With rev-vdW-DF2, we obtain for the band of the Si-O stretch of O bonded to Hf and Si (mixed with the Hf-O stretch of O bonded to Hf and Si; one mode per cell) at the reacting site after the step O-HfI3* + H → O-HfI2* + HI (earlier: HfI4 binds at O-H and loses I as HI) on hydroxylated (101) face of α-cristobalite SiO2 with 4.9 OH nm⁻² present as single silanols (1.6 nm² cell) (remark: the product may have lower forms) an average length of the stretching bonds of 1.624 Å.